DFT results

| Compound | Space group | System | Method | Result |
|---|---|---|---|---|
| layered Li2MnO3 | C2/m | N substituting for O (site 2 of 2), 1 in 18 | r2SCAN | lattice parameter a 4.909 Å; cell length b 8.514 Å; cell parameter along the c axis 5.003 Å; average distance from the dopant site to its 6 nearest neighbors 2.069 Å; per-atom volume change ΔV/V_0 0.516 % |
| TiCrN2 | P4/mmm, tetragonal | - | PBEsol | lattice parameter a 2.939 Å; cell parameter along the c axis 4.133 Å; mass density 5.948 g/cm³; average nearest-neighbour interatomic distance 2.067 Å; minimum interatomic distance 2.067 Å |
| Ga2AlN2As | P3m1 | - | PBEsol | lattice parameter a 3.348 Å; cell parameter along the c axis 8.735 Å |
| Heusler LiAg2In | Fm-3m | Lu substituting for Ag, 1 in 16 | PBE | lattice parameter a 6.698 Å; average distance from the dopant site to its 8 nearest neighbors 3.080 Å; per-atom volume change ΔV/V_0 2.812 % |
| PtNi3Al4 | C2/m, monoclinic | Pb replacing Pt, 1-in-4 replacement | PBEsol | lattice parameter a 5.940 Å; cell length b 11.73 Å; cell parameter along the c axis 2.936 Å; average distance from the dopant site to its 14 nearest neighbors 2.838 Å; per-atom volume change ΔV/V_0 3.160 % |
| Sc3InN4 | I4/mmm, tetragonal | Pb replacing In, 1-in-4 replacement | PBEsol | lattice parameter a 4.528 Å; cell parameter along the c axis 9.129 Å; average distance from the dopant site to its 6 nearest neighbors 2.350 Å; per-atom volume change ΔV/V_0 1.546 % |
| TaNbC2 | P4/mmm | Cr substituting for Nb, 1 in 8 | PBEsol | lattice parameter a 3.132 Å; cell parameter along the c axis 4.430 Å; average distance from the dopant site to its 6 nearest neighbors 2.164 Å; per-atom volume change ΔV/V_0 -1.111 % |
| Mo3ReS8 | Pmm2, orthorhombic | Cl replacing S (site 4 of 4), 1-in-16 replacement | PBE+D3(BJ) | lattice parameter a 3.129 Å; cell length b 12.11 Å; cell parameter along the c axis 5.441 Å; average distance from the dopant site to its 3 nearest neighbors 2.503 Å; per-atom volume change ΔV/V_0 0.167 % |